- gaseous SiEt3, name: triethylsilicon: binary-encounter-Bethe (BEB) theory on Hartree-Fock orbitals with an ωB97M-V threshold (remark: not checked against measurements) electron-impact total ionization cross section (TICS) at 8 eV 0.252 Å², electron-impact total ionization cross section (TICS) at 10 eV 0.687 Å², electron-impact total ionization cross section (TICS) at 12 eV 1.27 Å², electron-impact total ionization cross section (TICS) at 15 eV 2.96 Å², electron-impact total ionization cross section (TICS) at 20 eV 7.48 Å², electron-impact total ionization cross section (TICS) at 30 eV 14.0 Å²
- gaseous BMe(NMe2), name: (dimethylamido)(methyl)boron: binary-encounter-Bethe (BEB) theory on Hartree-Fock orbitals with an ωB97M-V threshold (remark: not checked against measurements) electron-impact total ionization cross section (TICS) at 8 eV 0.215 Å², electron-impact total ionization cross section (TICS) at 10 eV 0.575 Å², electron-impact total ionization cross section (TICS) at 12 eV 1.05 Å², electron-impact total ionization cross section (TICS) at 15 eV 1.90 Å², electron-impact total ionization cross section (TICS) at 20 eV 4.57 Å², electron-impact total ionization cross section (TICS) at 30 eV 8.59 Å²
- gaseous ZrCpMe2, name: (cyclopentadienyl)dimethylzirconium: binary-encounter-Bethe (BEB) theory on Hartree-Fock orbitals with an ωB97M-V threshold (remark: not checked against measurements; Hartree-Fock's electronic state may differ from DFT's) electron-impact total ionization cross section (TICS) at 8 eV 0.411 Å², electron-impact total ionization cross section (TICS) at 10 eV 1.05 Å², electron-impact total ionization cross section (TICS) at 12 eV 2.51 Å², electron-impact total ionization cross section (TICS) at 15 eV 4.81 Å², electron-impact total ionization cross section (TICS) at 20 eV 9.59 Å², electron-impact total ionization cross section (TICS) at 30 eV 16.1 Å²
- gaseous WH, name: tungsten monohydride: binary-encounter-Bethe (BEB) theory on Hartree-Fock orbitals with an ωB97M-V threshold (remark: not checked against measurements; its ionization threshold is unsure; Hartree-Fock's electronic state may differ from DFT's) electron-impact total ionization cross section (TICS) at 8 eV 0.0104 Å², electron-impact total ionization cross section (TICS) at 10 eV 0.519 Å², electron-impact total ionization cross section (TICS) at 12 eV 1.46 Å², electron-impact total ionization cross section (TICS) at 15 eV 2.90 Å², electron-impact total ionization cross section (TICS) at 20 eV 4.62 Å², electron-impact total ionization cross section (TICS) at 30 eV 6.32 Å²
- gaseous Mo(OMe), name: methoxomolybdenum: binary-encounter-Bethe (BEB) theory on Hartree-Fock orbitals with an ωB97M-V threshold (remark: not checked against measurements; Hartree-Fock's electronic state may differ from DFT's) electron-impact total ionization cross section (TICS) at 8 eV 0.160 Å², electron-impact total ionization cross section (TICS) at 10 eV 0.617 Å², electron-impact total ionization cross section (TICS) at 12 eV 1.34 Å², electron-impact total ionization cross section (TICS) at 15 eV 2.65 Å², electron-impact total ionization cross section (TICS) at 20 eV 4.77 Å², electron-impact total ionization cross section (TICS) at 30 eV 7.53 Å²
- gaseous Si(NMe2)2(OH), name: bis(dimethylamido)(hydroxo)silicon: binary-encounter-Bethe (BEB) theory on Hartree-Fock orbitals with an ωB97M-V threshold (remark: not checked against measurements) electron-impact total ionization cross section (TICS) at 8 eV 0.204 Å², electron-impact total ionization cross section (TICS) at 10 eV 0.601 Å², electron-impact total ionization cross section (TICS) at 12 eV 1.34 Å², electron-impact total ionization cross section (TICS) at 15 eV 2.74 Å², electron-impact total ionization cross section (TICS) at 20 eV 6.72 Å², electron-impact total ionization cross section (TICS) at 30 eV 13.1 Å²
- gaseous In(MeCp)Me, name: methyl(methylcyclopentadienyl)indium: binary-encounter-Bethe (BEB) theory on Hartree-Fock orbitals with an ωB97M-V threshold (remark: not checked against measurements) electron-impact total ionization cross section (TICS) at 8 eV 0.295 Å², electron-impact total ionization cross section (TICS) at 10 eV 1.37 Å², electron-impact total ionization cross section (TICS) at 12 eV 2.69 Å², electron-impact total ionization cross section (TICS) at 15 eV 4.66 Å², electron-impact total ionization cross section (TICS) at 20 eV 8.98 Å², electron-impact total ionization cross section (TICS) at 30 eV 15.1 Å²
- gaseous V(NEtMe), name: (ethylmethylamido)vanadium: binary-encounter-Bethe (BEB) theory on Hartree-Fock orbitals with an ωB97M-V threshold (remark: not checked against measurements; Hartree-Fock's electronic state may differ from DFT's) electron-impact total ionization cross section (TICS) at 8 eV 0.739 Å², electron-impact total ionization cross section (TICS) at 10 eV 1.55 Å², electron-impact total ionization cross section (TICS) at 12 eV 2.36 Å², electron-impact total ionization cross section (TICS) at 15 eV 3.83 Å², electron-impact total ionization cross section (TICS) at 20 eV 6.79 Å², electron-impact total ionization cross section (TICS) at 30 eV 10.9 Å²